Calculations on FePb2C6N6 in P-3 with HISS yield a CBM effective mass of 1.33 m₀.
Calculations on RbPaF6 in Cmme (at 2.5 GPa) with rVV10 (remark: doubtful) yield a CBM effective mass of 7.39 m₀.
Calculations on C12H12N2Te2 in P-1 (+1.5% axial strain in the [001] direction) with r2SCAN+D3(BJ) yield a CBM effective mass of 1.17 m₀.
Calculations on Pb3O4 in Pbam (under biaxial strain of -0.5% in the (001) plane) with r2SCAN+rVV10 yield a CBM effective mass of 0.54 m₀.
Calculations on MgGa2HfO6 in R3 with HLE17 yield a CBM effective mass of 0.43 m₀.
Calculations on 2H-MoTe2 (under biaxial strain of -0.75% in the (11-20) plane) with DFT (LDA) (remark: doubtful) yield a CBM effective mass of 0.43 m₀.
With DFT (LDA), we obtain for CBr4N2S3 in Pna2_1 (at 1 GPa) a CBM effective mass of 4.49 m₀.
With DFT (PBEsol), we obtain for LiInTe2 in I-42d (in the LiGaTe2 lattice) (remark: doubtful) a CBM effective mass of 0.42 m₀.
Calculations on CH6N4O4 in P2_1/c (at 8 GPa) with rVV10 (remark: doubtful) yield a CBM effective mass of 3.14 m₀.
Calculations on Rb2LiAgBr2Cl2 in Pmm2 with DFT (PBEsol) yield a CBM effective mass of 0.37 m₀.
With DFT (r2SCAN), we obtain for CuGaSi2O6 in R3 (under biaxial strain of +2% in the (0001) plane, other dimensions fixed) a CBM effective mass of 0.35 m₀.
With DFT (r2SCAN), we obtain for Ni2SiO4 in Fd-3m a CBM effective mass of 1.27 m₀.